DFT results

According to GFN1-xTB (tight binding), SnGe (F-43m) (remark: without LO-TO splitting) has a highest optical phonon frequency at Γ of 229 1/cm.